CCSD(T)//ωB97X-D3(BJ) run on dissociation of an isolated OsH4 molecule into OsH3 and H⁻ upon capture of a free electron (remark: not checked against measurements) finished: thermochemical threshold energy at 0 K = 2.26 eV
B2GP-PLYP-D3(BJ)//ωB97X-D3(BJ) run on dissociative electron capture by gaseous ZnCl(OAc) to form the ZnCl⁻ anion and neutral OAc (remark: not checked against measurements) finished: thermochemical threshold energy at 0 K = 2.22 eV
PBE0-D3(BJ)//ωB97X-D3(BJ) run on gas-phase dissociative ionization e⁻ + NHiPr → (CH3)2CNH + H⁺ + 2 e⁻, parent molecule: isopropylaminyl radical (remark: not checked against measurements) finished: thermochemical threshold energy at 0 K = 14.68 eV
B2GP-PLYP-D3(BJ)//ωB97X-D3(BJ) run on dissociation of an isolated SiClBr3 molecule into SiBr3 and Cl⁻ upon capture of a free electron (remark: not checked against measurements) finished: thermochemical threshold energy at 0 K = 0.91 eV
B2GP-PLYP-D3(BJ)//ωB97X-D3(BJ) run on gas-phase dissociative electron attachment e⁻ + ZnEt2(OMe2) → ZnEt(OMe2) + C2H5⁻ (remark: not checked against measurements) finished: thermochemical threshold energy at 0 K = 3.18 eV
B2GP-PLYP-D3(BJ)//ωB97X-D3(BJ) run on electron-impact ion-pair formation from gas-phase B(AsH3) giving AsH3⁺ + B⁻ (remark: not checked against measurements) finished: thermochemical threshold energy at 0 K = 9.64 eV
r2SCAN-D4//ωB97X-D3(BJ) run on the gas-phase dissociative electron attachment e⁻ + InOCl → InO + Cl⁻ (remark: not checked against measurements) finished: thermochemical threshold energy at 0 K = -0.25 eV
CCSD(T)//ωB97X-D3(BJ) run on electron-induced heterolytic cleavage RhF4 → RhF3⁺ + F⁻ in the gas phase (remark: not checked against measurements; a ground state's spin is unsure) finished: thermochemical threshold energy at 0 K = 10.90 eV
B2GP-PLYP-D3(BJ)//ωB97X-D3(BJ) run on dissociative (e, 2e) ionization of an isolated GeH2(NH3) molecule into free NH3 and the loosely bound complex GeH2⁺ (remark: not checked against measurements) finished: thermochemical threshold energy at 0 K = 9.66 eV
B2GP-PLYP-D3(BJ)//ωB97X-D3(BJ) run on gas-phase dissociative electron attachment e⁻ + Ru(C4H6) → Ru⁻ + 1,3-C4H6, ligand: butadiene (remark: not checked against measurements; an atom's spin-orbit lowering may be too small) finished: thermochemical threshold energy at 0 K = 1.69 eV
PBE0-D3(BJ)//ωB97X-D3(BJ) run on gas-phase ion-pair formation e⁻ + Nb(NMe2)3 → Nb(NMe2)2⁺ + NMe2⁻ + e⁻ (remark: not checked against measurements) finished: thermochemical threshold energy at 0 K = 8.47 eV
B2GP-PLYP-D3(BJ)//ωB97X-D3(BJ) run on gas-phase ion-pair formation e⁻ + n-C4F9 → C2F5⁻ + C2F4⁺ + e⁻, parent molecule: nonafluorobutyl radical (remark: not checked against measurements) finished: thermochemical threshold energy at 0 K = 9.60 eV
r2SCAN-D4//ωB97X-D3(BJ) run on gas-phase dissociative ionization e⁻ + Si(OMe)3(OCH2CF3) → Si(OMe)2(OCH2CF3) + OCH3⁺ (rearranged) + 2 e⁻ (remark: not checked against measurements) finished: thermochemical threshold energy at 0 K = 12.43 eV
B2GP-PLYP-D3(BJ)//ωB97X-D3(BJ) run on gas-phase dissociative electron attachment e⁻ + PhEt → Ph + C2H5⁻, parent molecule: ethylbenzene (remark: not checked against measurements) finished: thermochemical threshold energy at 0 K = 4.64 eV
PBE0-D3(BJ)//ωB97X-D3(BJ) run on gas-phase ion-pair formation e⁻ + PdCp(NH2) → PdCp⁺ + NH2⁻ + e⁻ (remark: not checked against measurements) finished: thermochemical threshold energy at 0 K = 8.52 eV
B2GP-PLYP-D3(BJ)//ωB97X-D3(BJ) run on gas-phase ion-pair formation e⁻ + MgMe(NH2) → Mg(NH2)⁺ + CH3⁻ + e⁻ (remark: not checked against measurements) finished: thermochemical threshold energy at 0 K = 9.83 eV
PBE0-D3(BJ)//ωB97X-D3(BJ) run on gas-phase dissociative ionization e⁻ + 4-CF3C6H4NH2 → C7H5F3N (SMILES [NH]c1ccc(C(F)(F)F)cc1) + H⁺ + 2 e⁻, parent molecule: 4-(trifluoromethyl)aniline finished: thermochemical threshold energy at 0 K = 17.52 eV
ωB97M-V//ωB97X-D3(BJ) run on gas-phase dissociative electron attachment e⁻ + 1,3-C4H6 → CH2CHCHCH⁻ + H, parent molecule: 1,3-butadiene (remark: not checked against measurements) finished: thermochemical threshold energy at 0 K = 3.62 eV
r2SCAN-D4//ωB97X-D3(BJ) run on ionizing electron collision that splits a free CrCl molecule to give Cl + Cr⁺ + 2e (remark: not checked against measurements) finished: thermochemical threshold energy at 0 K = 11.21 eV
PBE0-D3(BJ)//ωB97X-D3(BJ) run on the gas-phase dissociative ionization e⁻ + SnMe3(tBu) → SnMe3 + tBu⁺ + 2 e⁻ (remark: not checked against measurements) finished: thermochemical threshold energy at 0 K = 9.16 eV
ωB97M-V//ωB97X-D3(BJ) run on the gas-phase ion-pair formation e⁻ + FeH2(CO) → FeH(CO)⁺ + H⁻ + e⁻ (remark: not checked against measurements; a ground state's spin is unsure) finished: thermochemical threshold energy at 0 K = 8.85 eV
ωB97M-V//ωB97X-D3(BJ) run on dissociative electron ionisation of an isolated SiFClI2 molecule into SiFI2⁺, atomic chlorine and 2 outgoing electrons (remark: not checked against measurements) finished: thermochemical threshold energy at 0 K = 12.12 eV
CCSD(T)//ωB97X-D3(BJ) run on the gas-phase dissociative ionization e⁻ + Mo(NH3) → Mo + NH3⁺ + 2 e⁻ (remark: not checked against measurements; a ground state's spin is unsure) finished: thermochemical threshold energy at 0 K = 10.36 eV
PBE0-D3(BJ)//ωB97X-D3(BJ) run on dissociative electron capture by gaseous FeBr2(CO) to form the FeBr2⁻ anion and neutral CO (remark: not checked against measurements) finished: thermochemical threshold energy at 0 K = -1.43 eV